Simulation summary

We ran DFT (r2SCAN) on KSbB$_2$O$_6$ (Cc) and found that its occupation n_2p per B atom is 1.1, its boron 2p band centre (filled states only, valence band top at zero) is -4.73 eV, its occupation n_2p per O atom is 5.0 and its oxygen 2p band centre (filled states only, valence band top at zero) is -2.74 eV. When SnAlTi$_2$ (I-4m2) is calculated with DFT (r2SCAN), the small-sphere absorption in water over the 400–700 nm range is 15 μm²/μm³ and the small-sphere absorption in water over the 700–1350 nm range is 4.8 μm²/μm³.